DFT results

- As-terminated GaAs(001) capped with Al2O3, As atom (bonded to 2 Ga at 2.48 to 2.54 Å and 1 As at 2.48 Å; 0.0 Å from the defect's centre; 1.2 Å into the GaAs from the interface) at an As dangling bond (backed by two Ga and one As) (charge -1; 1.2 Å into the GaAs from the interface) in a stack: HSE06 (remark: one small model of the interface) As IAO charge (ground state) -0.10 e